Calculated properties

* C15 HfW2 [No. 227], r2SCAN lattice parameters and atomic positions: r2SCAN + Boltzmann transport with a constant relaxation time (remark: this method missed its lab check on Hall coefficients for a constant mean free path; the mean Hall coefficient's sign depends on the scattering that is assumed) ordinary R_H (295 K, B → 0) 0.966 ×10⁻¹⁰ m³/C
* orthorhombic antipolar HfO2 (space group No. 61, Pbca) containing gallium on 12.5% and tantalum on 12.5% of its cation sites, zero external stress, random alloy modelled by one Hf24Ga4Ta4O64 SQS: r2SCAN+rVV10 cell volume per cation 32.01 Å3
* O vacancy next to 2 substitutional N on 2 neighboring O sites, near the interface of amorphous Al2O3 on amorphous InGaZn4O7, 0.1 Å deep in a-Al2O3, measured from interface 1: HSE06 (remark: one site in one model; a metastable level; the defect moves or rebonds away from this site; includes a wider rearrangement of the stack; this method missed its lab check) E(+3/+2) − E_V, with E_V of amorphous InGaZn4O7 1.99 eV, E(+1/0) − E_V, with E_V of amorphous InGaZn4O7 1.23 eV
* (100) face of palladium with one tantalum atom incorporated substitutionally in its first atomic layer: r2SCAN+rVV10 on rescaled rev-vdW-DF2 geometries (remark: the same calculation in rev-vdW-DF2 missed its lab check on pure metals) Ta-for-Pd substitution energy vs. solid tantalum and palladium -2.10 eV, E_seg (vs. equivalent site 3.9 Å deep, negative when this site is preferred) 1.13 eV
* gaseous Ti(C5Me5)(OMe), name: methoxo(pentamethylcyclopentadienyl)titanium: ωB97M-V//ωB97X-D3(BJ) (remark: not checked against measurements; a ground state's spin is unsure; more diffuse functions might bind the anion more) EA_adiab 0.13 eV, VDE of the anion 0.11 eV
* bond scission of adsorbed RuOF that gives RuO* and F* on ruthenium (0001): optB88-vdW//rev-vdW-DF2 (remark: this method puts whole depositions too far uphill) reaction energy relative to isolated adsorbed species, without coadsorbate interactions 0.41 eV
* otherwise H-covered Si(110), reaction GeH3SiH3(g) → GeH2SiH3* + H* (dissociative adsorption) at two bonded surface atoms (bare Si and bare Si), 1.25 nm² cell: transition-state theory on r2SCAN+rVV10 (remark: this method missed its lab check on barriers) common logarithm of the rate coefficient in s⁻¹ for reaction from the adsorbed state at T = 800 °C 10.8, common logarithm of the rate coefficient in s⁻¹ for reaction from the adsorbed state at T = 1000 °C 11.1
* gas-phase reaction TiEtCl3 → TiCl3 + Et: ωB97M-V//PBE0-D3(BJ) (remark: unsure, as CCSD(T) disagrees) bond dissociation enthalpy, ΔH_298 194.1 kJ mol⁻¹, ΔG_rxn at 298 K and 1 bar 141 kJ mol⁻¹, ΔG_rxn at 500 K and 1 bar 105 kJ mol⁻¹, ΔG_rxn at 700 K and 1 bar 70 kJ mol⁻¹
* gaseous ZrCl3(NMe3), name: trichloro(trimethylamine)zirconium: ωB97M-V//ωB97X-D3(BJ) (remark: not checked against measurements) ionization energy (adiabatic) 5.84 eV
* antiparallel bilayer SnSe2 sliding from AbC AcB to AbC BaC stacking, 4 GPa out-of-plane compression, bottom-to-top site notation, anions capitalized: HSE06-D3(BJ) on r2SCAN+rVV10 geometries (remark: not checked against measurements) change in electrostatic potential difference across the slab (vacuum above minus vacuum below) -100.7 mV, out-of-plane 2D switchable polarisation (magnitude of ΔP_z/2) 0.446 pC/m
* non-crystalline InGaZnO4 formed by cooling at 270 kelvin per picosecond, H atom (of a hydroxyl; nearest O at 1.022 and 1.55 Å; its O has In at 2.12 Å (which has 6 O), In at 2.30 Å (6 O), In at 2.41 Å (4 O)) at interstitial H (charge -1; as a hydroxyl; nearest metals Zn at 2.6 Å, In at 2.7 Å, In at 2.7 Å, In at 2.7 Å and In at 2.9 Å): LAK on r2SCAN geometries (remark: such values missed their lab check, which had only other elements; a learned potential made the glass; it may ionize in a larger cell; metals trap two of the electrons, and in HSE06 such forms are almost never as stable as charge +1) quadrupolar coupling C_Q(²H) 0.143 MHz, EFG tensor asymmetry 0.06
* the reaction 2 NiAl(s) + Al(C2H5)3(g) → Ni2Al3(s) + 9/4 C(s) + 15/4 CH4(g): r2SCAN+rVV10//rev-vdW-DF2 (remark: this method missed its lab check, putting depositions too far uphill) ΔE_el for the reaction -2.75 eV, thermodynamic driving force as ΔG of reaction at 200 °C, each gas at 1 bar -4.18 eV, thermodynamic driving force as ΔG of reaction at 300 °C, each gas at 1 bar -4.45 eV, thermodynamic driving force as ΔG of reaction at 400 °C, each gas at 1 bar -4.71 eV